First-principles data

1. Cs2AuP (Cmcm): r²SCAN+rVV10 ΔE$_{f}$ -0.6 eV/atom
2. strontium bismuth niobium oxide Sr$_{2}$BiNbO$_{6}$ (P2$_{1}$/c): r²SCAN, averaged at 300 K average effective mass of holes 0.57 m_0
3. rubidium rhodium hydride RbRhH$_{3}$ (Pm$\bar{3}$m): r²SCAN ΔE$_{f}$ -0.1 eV/atom
4. chalcopyrite AgGaSe$_{2}$: a calculation of effective masses (r²SCAN on HSE06's structure, without spin-orbit coupling) average effective mass of holes 0.61 m_0, conduction-band density of states effective mass 0.10 m_0, minimum directional electron effective mass 0.10 m_0, effective electron mass m$_{n}$* in the direction of largest mass 0.12 m_0, energy separation to the next conduction band at the CBM 2.02 eV, density of states effective mass of holes m$_{dh}$ 0.73 m_0
5. IrNbO₂Cl₄ (C2/m, no. 12): derived from perturbation theory for the dielectric response (r²SCAN) highest principal index of refraction 2.61, largest principal Born effective charge of Nb 9.10 e
6. copper gallium oxide CuGa$_{3}$O$_{5}$ (P$\bar{6}$m2): r²SCAN V/N 11 Å3/atom
7. Sr₂AsBr (R-3m, no. 166): DD-r²SCANH with spin-orbit coupling smallest vertical gap relative to the band gap E$_{g}$, both from DD-r2SCANH 0.00 eV
8. Rb2P3 (Fmmm): r²SCAN+rVV10 with independent particles and r²SCAN+rVV10's gap ε$_{∞}$ (IPA) 6.52, polarization-dependent absorption edge shift 0.29 eV
9. thallium samarium selenide TlSmSe$_{2}$ (R$\bar{3}$m), temperature: 300, carriers: holes, doping: 19: strained cells' stresses (PBEsol) longitudinal modulus M passed to AMSET 77 GPa
10. lithium mercury tin selenide Li$_{2}$HgSnSe$_{4}$ (I$\bar{4}$2m): HSE06 magnetization M 0.0 μ_B/atom
11. CsSnIF₂ (Cm, no. 8): r²SCAN ΔE$_{f}$ -2.1 eV/atom
12. Hg$_{3}$BrF$_{5}$ (Cm): HSE06 theoretical smallest direct band-gap energy E$_{g}$,dir 1.13 eV